Computed values

Within DD-r2SCAN, Si on Hf's site next to W on Hf's site in monoclinic HfO2 in P21/c (net spin 2 μB at charge -2 and 1 μB at charge -3, in a metastable form at charge -2) (remark: the pair isn't bound at some charges; such barriers missed their lab check, and real ones can be far lower) is found to have a classical electron trapping barrier from configuration-coordinate potential energy curves, defect charge -2 before capture of 0.01 eV and a Marcus electron-capture barrier, q = -2 of 0.01 eV. aq. HO2⁻ oxidation of Si(SiH3)F2-SiH3 (Si-Si bond, Si cluster model) (extra explicit H2O: 2, etchant: 1 mol/L, path: alternative to lowest found, mechanism: multistep oxidation) was studied in LC-ωPBE-D3(BJ)/SMD//B3LYP-D4 (remark: this method missed its lab check; rough, as a constrained structure stands in for a saddle), where its overall free-energy barrier ΔG‡ (25 °C, largest climb from the reactants or any earlier minimum) equals 40.6 kJ/mol.